| compound | case | theory | remark | bond length F-Ir (to the surface) [Å] | hydrogen-bond length from H to its acceptor (accepted from O) [Å] | height above the adsorbate-free surface's top heavy atom [Å] |
|---|---|---|---|---|---|---|
| Ir(111) surface with a 1/4 ML (2×2) oxygen overlayer in fcc hollow sites | F atom (bonded to Ir of the surface; accepting an H bond from O) of reacted HF (split into F (on Ir) and H (on O)), surface coverage 0.98 nm⁻² | r2SCAN+rVV10 | other products may be lower | 2.00 | 1.61 | 0.7 |